Calculated properties

r2SCAN run on CoMnCr2 in F-43m, No. 216 finished: plasma frequency = 2.00 eV, rms Fermi velocity = 1.56 ×10⁵ m/s, resistivity times mean free path = 26.8 ×10⁻¹⁶ Ω m², spin polarisation of current = 0.0 %